Crystal  Symmetry  System  Functional  Remark  Lowest zone-center optical phonon frequency (negative if imaginary) [cm⁻¹]
ordered Ta₀.₅Nb₀.₅  Cmmm, no. 65  -  PET-OMat-S (machine-learned potential)  -  107.5
SnS₂ (tin sulfide)  -  nanosheet  GGA-PBE  -  187.4
MgCrO₂ (magnesium chromium oxide)  R3̄m, no. 166  -  GGA-PBEsol  not the ground state  270.7
cubic CsLiMoO₄  -  -  r2SCAN meta-GGA  -  -72.58
α-GeTe  -  -  GGA-PBE  -  109.7
ordered W₀.₅Mo₀.₅S₂  -  nanosheet, +6% in-plane uniaxial strain perpendicular to the shortest lattice vector, other dimensions fixed  PET-OMat-S (machine-learned potential)  -  135.2
HfSc₃N₄ (hafnium scandium nitride)  Pm3̄m, no. 221  uniaxial strain ε = +3% along [001]  r2SCAN meta-GGA  -  171.5
ordered Ge₀.₁₂₅Si₀.₈₇₅  Pmm2, no. 25  strained +3% in shear between [100] and [010]  DFT-LDA  -  108.8
CdZnSeTe  P3m1  -  RPBE  -  35.70
rutile TiO2  P42/mnm  +1% biaxial strain in the (001) plane  r2SCAN meta-GGA  doubtful: two programs disagree under PBEsol  20.99
Nb₄Zr₂C₃ (niobium zirconium carbide)  C2/m, no. 12  -  PET-OMAD-S (machine-learned potential)  -  122.5
intermetallic AuPdSn₂  P3̄m1, no. 164  -  PET-OMAD-S (machine-learned potential)  -  77.33